Formula  System  Functional  Remark  Infrared intensity (per cell, summed over both in-plane directions) [km/mol]
β-Si3N4(0001) with 6.0 NH2 and 6.0 NH per nm²  band of the bend of NH bonded to two Si (the highest in wavenumber of 3 such; one mode per cell) at the reacting site after the step N-H* + HfBr4 → N-HfBr3* + HBr, 1.5 nm² cell  GGA-PBEsol  not checked against measurements; the product may have lower forms; rough, from few k-points  370